Simulation summary

HfZrO4 (Pc), vacancy of Hf, net spin 0 μB at charge 0 and 1 μB at charge -1 by r²SCAN (remark: the same atoms are lower as another defect; a lower electronic state was found; such values missed their lab check) → E(q = 0, Req of q = -1) − E(q = 0, Req of q = 0) 1.40 eV, E(q = -1, Req of q = 0) − E(q = -1, Req of q = -1) 3.69 eV